Simulation summary

tetragonal Au1 Pt3 (I4/mmm, No. 139)
functional: r2SCAN
volume: 15.8 Å³/atom

trigonal Na1 O8 Rb2 Tl1 W2 (P3̄m1, No. 164)
functional: HSE06
volume: 19.1 Å³/atom